First-principles data

We ran Ziman's formula (on r2SCAN's electron-phonon coupling, with PBEsol's spin-orbit correction) on Ta3Tc (space group P4/nmm) (spin-orbit: if heavy) and found that its (1/ρ)(dρ/dT) of the phonon-limited resistivity at 300 K in r2SCAN with any SOC correction is 0.361 % per K.

When AgLa9Si6O26 (space group P3) (temperature: 300) is calculated with Boltzmann equation in PET-MAD, on a structure that the potential relaxed and DFT didn't, the off-diagonal fraction κOD/κL at 300 K (phonon Boltzmann transport, MLFF) is 49.49 %, the relative contribution of four-phonon processes to the scattering of heat-carrying modes at 300 K, from the Boltzmann transport equation with a machine-learned potential is 13.8 %, the Λ50 at 300 K (phonon BTE, MLIP) is 9.4 nm, the aa component of the lattice thermal conductivity tensor at 300 K (phonon Boltzmann equation, ML interatomic potential) is 0.95 W/(m K), the bb component of the lattice thermal conductivity tensor at 300 K (BTE with MLIP force constants) is 0.95 W/(m K) and the c-axis lattice thermal conductivity at 300 K from the Boltzmann transport equation with a machine-learned potential is 1.25 W/(m K).

When the Y2InBi3(0001) surface (space group P-3m1) is calculated with r2SCAN meta-GGA, the E_vac − EF is 4.54 eV.

When the Zn2SnSi2As2Se(114) surface (space group P-4m2) is calculated with r2SCAN meta-GGA, the surface formation energy is 0.66 J/m^2.